Computed values

r2SCAN+rVV10 predicts that the reaction Ta-N + H2 → Ta-H + H-N of one molecule with one Ta-N bond in a-Ta3N5 (at one 2.15 Å bond picked as typical, with the attacked Ta bonded to 6 N, and the leaving N to 4 Ta at angles of 77°, 103° and 163° to the bond, with the molecule beside it, before it reacts) (remark: a learned potential made the glass; other bonds change too) has a distance from the attacked Ta to the leaving N of 2.12 Å, a distance from the attacked Ta to the molecule's attacking H of 2.02 Å, a distance from the molecule's attacking H to the transferred H of 0.77 Å and a distance from the leaving N to the transferred H of 2.13 Å.